Computed values

Boltzmann equation in r2SCAN+U run on Ti2VO4 (Fdd2), temperature: 900, grain: 50 (remark: without scattering by spins) finished: directionally averaged κL at 900 K (BTE, r2SCAN+U) = 3.53 W/m-K, smallest principal value of the lattice thermal conductivity tensor at 900 K from the Boltzmann transport equation with r²SCAN+U = 2.87 W/m-K, ratio of κph along the most conductive direction to that along the least conductive (900 K, Boltzmann equation, r²SCAN+U) = 1.51, κl,avg (grain size 50 nm, 900 K, BTE/r2SCAN+U) = 2.80 W/m-K